DFT results

formula, space group, system, functional, remark, result
4H-SiC, P63mc, "interstitial Ti, net spin 1 μB at charge +3 and 2 μB at charge +2", DD-r²SCAN, "the carrier changes its orbital on the way; such barriers missed their lab check, and real ones can be far lower", "non-radiative hole-capture barrier by Marcus theory, starting from charge state +2 0.09 eV"
β-Si3N4, P63/m, "C on Si's site next to interstitial H, net spin 1 μB at charge 0 and 0 μB at charge -1, in a metastable form at charge -1", DD-r²SCAN, "one charge is never the lowest (negative U); it has rearranged away from the named sites; other motions may carry the capture; such barriers missed their lab check, and real ones can be far lower", Marcus barrier for electron capture in charge state 0 0.10 eV
diamond cubic Si, Fd-3m, "interstitial Mn, net spin 4 μB at charge +1 and 3 μB at charge 0", HSE06, "the carrier changes its orbital on the way; such barriers missed their lab check, and real ones can be far lower", Marcus barrier for electron capture in charge state +1 0.04 eV
m-hafnium dioxide, -, "Tc at the Hf position, net spin moment: 2 μB for charge +1, 3 μB for charge 0", r²SCAN, "such barriers missed their lab check, and real ones can be far lower", Marcus barrier for electron capture in charge state +1 0.66 eV